{"formula": "gallium nitride", "case": "Be substituting for Ga complexed with Cd substituting for Ga, global-minimum configuration found for each charge state", "xc": "HSE06", "remark": "not checked against measurements", "lowest principal value of the elastic dipole (positive if it expands the crystal) (charge -1, Fermi level at the valence band top) [eV]": -1.2, "middle principal value of the elastic dipole (positive if it expands the crystal) (charge -1, Fermi level at the valence band top) [eV]": 2.0, "highest principal value of the elastic dipole (positive if it expands the crystal) (charge -1, Fermi level at the valence band top) [eV]": 4.5}
{"formula": "monoclinic zirconium dioxide", "case": "N substituting for O complexed with Si substituting for Zr, global-minimum configuration found for each charge state", "xc": "HSE06", "remark": "its two charges lie on unlike sites or axes; not checked against measurements", "transition level above valence band (+2/-1) [eV]": 2.28, "pressure coefficient of the transition level's height above the valence band (+2/-1) [meV/GPa]": -1, "pressure coefficient of the transition level's depth below the conduction band (+2/-1) [meV/GPa]": -3}
{"formula": "m-hafnia", "case": "N substituting for O complexed with S substituting for O, global-minimum configuration found for each charge state", "xc": "r²SCAN", "remark": "not checked against measurements", "lowest principal value of the elastic dipole (positive if it expands the crystal) (charge -1, Fermi level at the valence band top) [eV]": 0.0, "middle principal value of the elastic dipole (positive if it expands the crystal) (charge -1, Fermi level at the valence band top) [eV]": 11.9, "highest principal value of the elastic dipole (positive if it expands the crystal) (charge -1, Fermi level at the valence band top) [eV]": 24.3}
{"formula": "amorphous Ga2O3", "case": "O atom (neighbours Ga at 1.81 Å (which has 4 O), Ga at 1.86 Å (5 O), Ga at 2.15 Å (5 O)), defect-free, quenched sample 6, 1 eV broadening, energy scale calibrated to ZnO's measured peak", "xc": "r²SCAN with half a core hole", "remark": "not checked against measurements; a learned potential made the glass", "peak cross-section of the O K-edge absorption (1st of 4 peaks) [Mb]": 1.04, "peak cross-section of the O K-edge absorption (2nd of 4 peaks) [Mb]": 0.98, "peak cross-section of the O K-edge absorption (3rd of 4 peaks) [Mb]": 1.04, "peak cross-section of the O K-edge absorption (4th of 4 peaks) [Mb]": 0.46}
{"formula": "substitutional Mg at the Si site 0.7 Å below the Si/Ti-terminated TiSi(210) surface", "case": "lattice constants b < c < a, Mg shifts off the site in the relaxed structure", "xc": "RPBE on rescaled rev-vdW-DF2 geometries", "remark": "the same calculation in rev-vdW-DF2 missed its lab check on pure metals", "substitution energy (Mg taken from solid Mg, Si returned to solid Si) [eV]": 2.36, "segregation energy (from the like site 5.0 Å deep, negative if this site is favored) [eV]": -0.25}
{"formula": "a-InGaZnO (In:Ga:Zn = 1:3:2)", "case": "O atom (of a hydroxyl; neighbours Ga at 2.02 Å (which has 3 O), Zn at 2.03 Å (5 O), Ga at 2.12 Å (5 O); H at 0.997 Å; 1.0 Å from the defect) at interstitial H (charge -1; as a hydroxyl; nearest metals Ga at 2.5 Å, Zn at 2.5 Å, Zn at 2.6 Å, Ga at 2.7 Å and In at 2.9 Å)", "xc": "r²SCAN ΔSCF", "remark": "a learned potential made the glass; metals trap two of the electrons, and in HSE06 such forms are almost never as stable as charge +1; includes a lasting rearrangement of the glass; without the cell's charged background, about 0.2 eV higher per unit of positive charge", "core-level O 1s binding-energy shift (relative to its element's mean in the defect-free film) [eV]": 0.38}
{"formula": "iridium", "sg": "Fm-3m, No. 225", "case": "randomly placed As atoms on Ir sites, N_defects/N_sites = 2.9/100", "xc": "PBEsol", "density [g/cm³]": 22.2, "volume change from the perfect crystal with as many sites (uncertain by 0.5 points or more) [%]": 0.3}
{"formula": "Ge(100)-2×1 with both atoms of every dimer capped by a single H", "case": "reaction Ge-H* + InMe3 → Ge-Me* + InHMe2 (ligand's swap with surface hydrogen), cell cross-section 1.28 nm² parallel to the surface", "xc": "transition-state theory on rev-vdW-DF2//r²SCAN+rVV10", "remark": "not checked against measurements", "log10 of the rate constant of crossing the barrier in s⁻¹ (from the adsorbed state, 300 °C)": 2.7, "log10 of the rate constant of crossing the barrier in s⁻¹ (from the adsorbed state, 400 °C)": 4.1}